Al3 Mn1 (space group I4/mmm) by r2SCAN -> elongation ratio of the Wulff shape 1.04, flatness of the Wulff polyhedron 1, proportion of the equilibrium particle surface occupied by the dominant facet type 98 %, weighted surface energy γ̄ (Wulff shape) 0.92 J m-2, ΔE$_{f}$ (5 nm particle) -0.103 eV per atom, sphericity Ψ of the equilibrium particle shape 0.86
Ni1 O48 P16 Sn4 Zn3 (space group P1) by HSE06 -> calculated minimum direct band gap 4.23 eV
O7 Sb2 Zn2 (space group C2/c) by HSE06 -> calculated minimum direct band gap 3.47 eV, calculated energy gap including spin-orbit interaction 3.40 eV
Al31 S1 (space group P4mm), NSP calculation by r2SCAN -> calculated E$_{gap}$ 0.0 eV
Lu2Se2S (space group Immm), (011) surface by band alignment in G0W0 (on r2SCAN's bands) -> G₀W₀ ionisation potential (IP) 6.70 eV, EA (G0W0, most stable surface) 4.48 eV
Sc2SbSe (space group Pmmn), (011) surface by r2SCAN+rVV10 -> surface energy γ 1.0 J m-2
Ca7 O16 Re1 Zr4 (space group P1) by r2SCAN -> heat of formation -3.2 eV per atom
Ce1 Cs2 O3 (space group Cmc2$_{1}$) by HSE06 -> net magnetization 0.0 Bohr magnetons per atom
Mg3Al2 (space group P4132) by r2SCAN -> heat of formation 0.0 eV per atom
Mg2RhGe (space group P63/mmc) by r2SCAN -> incompressibility 96 GPa
raspite (lead tungstate) by DD-r2SCANH with spin-orbit coupling -> smallest vertical gap relative to the band gap E$_{g}$, both from DD-r2SCANH 0.03 eV
murdochite-type Mg$_{6}$MnO$_{8}$ by HSE06 -> heat of formation -2.6 eV per atom
Ag16 B8 Ga7 Se32 Tl1 (space group I-4) by HSE06 -> calculated energy gap including spin-orbit interaction 1.68 eV, theoretical density 5.85 g cm⁻³, energy relative to competing phases 26 meV per atom
Co1 Ni2 Ta1 (space group Amm2), (100) surface by r2SCAN -> surface energy γ 2.5 J m-2
Ge4 Se6 Si1 (space group Cc), (11-2) surface by r2SCAN+rVV10 -> surface energy γ 0.3 J m-2
WGe$_{2}$ (tungsten digermanide) (space group Pnma) by r2SCAN -> modulus of rigidity (G) 130 GPa, E 316 GPa